Within r2SCAN+rVV10, cubic BaF2(110) grown on cubic NiO(100) is found to have a work of separation per unit area of 0.71 J m-2, a closest atomic contact across the interface of 2.31 Å and an interface dipole Δ of -1.84 eV.
Within r2SCAN+rVV10, I4/mmm TaNi2(001) on P42/mnm IrO2(110) is found to have a work of separation per unit area of 4.01 J m-2, a closest atomic contact across the interface of 2.00 Å and a Φ(film) − Φ(substrate) of -0.81 eV.
Within r2SCAN+rVV10, cubic YNi2(100) grown on tetragonal Sr3SiO5(100) (remark: this method failed a lab check: work of separation) is found to have a work of separation per unit area of 1.68 J m-2.
cubic Fe3Al(100) grown on tetragonal FePt(001) was studied in r2SCAN+rVV10, where its work of separation per unit area equals 4.55 J m-2, its closest atomic contact across the interface equals 2.26 Å and its Φ(film) − Φ(substrate) equals -0.49 eV.
Within r2SCAN+rVV10, cubic TmMg(100) grown on hexagonal MoS2(0001) (remark: this method failed a lab check: work of separation) is found to have a work of separation per unit area of 1.86 J m-2.
orthorhombic IrSi(011) grown on hexagonal Tl(10-10) was studied in r2SCAN+rVV10, where its work of separation per unit area equals 1.71 J m-2, its closest atomic contact across the interface equals 2.87 Å and its Φ(film) − Φ(substrate) equals 1.30 eV.
the BP(110) (zinc blende structure)–Bi(0001) interface was studied in r2SCAN+rVV10 (remark: this method failed its lab check), where its interface separation energy equals 0.62 J m-2, its work of adhesion W_ad (at most 2γ_metal) equals 0.62 J m-2 and its contact angle (CA) equals 11 degrees.
Within r2SCAN+rVV10, tetragonal TaRu(111) grown on rhombohedral Bi2Te3(0001) (remark: this method failed a lab check: work of separation) is found to have a work of separation per unit area of 1.80 J m-2.
tetragonal Ba2ZnN2(101) grown on cubic ThO2(111) was studied in r2SCAN+rVV10, where its work of separation per unit area equals 0.41 J m-2, its closest atomic contact across the interface equals 2.85 Å and its interface dipole Δ equals -0.45 eV.
Within r2SCAN+rVV10, cubic Ta3Al2C(100) grown on cubic Nb3Au(100) is found to have a work of separation per unit area of 4.78 J m-2, a closest atomic contact across the interface of 2.17 Å and a Φ(film) − Φ(substrate) of 0.19 eV.
Within r2SCAN+rVV10, orthorhombic Ag2SO4(011) grown on orthorhombic Bi2S3(100) is found to have a work of separation per unit area of 0.68 J m-2, a closest atomic contact across the interface of 2.53 Å and an interface dipole Δ of 0.77 eV.
cubic CaF2(111) grown on monoclinic LaNbO4(22-1) was studied in r2SCAN+rVV10, where its work of separation per unit area equals 1.62 J m-2, its closest atomic contact across the interface equals 2.38 Å and its interface dipole Δ equals -0.58 eV.
Within r2SCAN+rVV10, the V-ended V2AlC(0001) (211 MAX structure)–La(111) interface (remark: this method failed its lab check) is found to have an interface separation energy of 2.91 J m-2, a work of adhesion W_ad (at most 2γ_metal) of 1.70 J m-2 and a contact angle (CA) of 0 degrees.
tetragonal V3B2(110) grown on trigonal CaMg2N2(0001) was studied in r2SCAN+rVV10 (remark: this method failed a lab check: work of separation), where its work of separation per unit area equals 2.60 J m-2.
Within r2SCAN+rVV10, tetragonal CdGeAs2(110) grown on tetragonal CdSiAs2(110), fit 3 is found to have a work of separation per unit interface area of 0.93 J m-2, a minimum atom–atom separation across the interface of 2.35 Å and an interface dipole Δ of 0.02 eV.
Within r2SCAN+rVV10, the NiGe(111) (MnP structure)–Cr(110) interface is found to have an interface separation energy of 3.52 J m-2, a work of adhesion W_ad (at most 2γ_metal) of 3.52 J m-2, a contact angle (CA) of 83 degrees and an interfacial distance of 2.01 Å.